Calculated properties

Within r²SCAN, Th2In (I4/mcm) is found to have an unscreened plasma energy of the conduction electrons of 3.56 eV, a lowest of the three principal unscreened plasma energies of 3.17 eV, an energy of the lowest plasmon mode of 13.10 eV, a Q$_{LSP}$ (−ε′/ε″) at 633 nm of 0.47, a percentage of solar radiation absorbed by an opaque slab of 29 % and a daylight transmittance of a 10 nm film of 17 %.
EuAg5 (P6/mmm) was studied in r²SCAN, where its unscreened plasma energy of the conduction electrons equals 5.75 eV, its lowest of the three principal unscreened plasma energies equals 4.73 eV, its energy of the lowest plasmon mode equals 3.36 eV, its width of the transparency window above the plasmon equals 0.00 eV, its Q$_{LSP}$ (−ε′/ε″) at 633 nm equals 1.7 and its percentage of solar radiation absorbed by an opaque slab equals 24 %.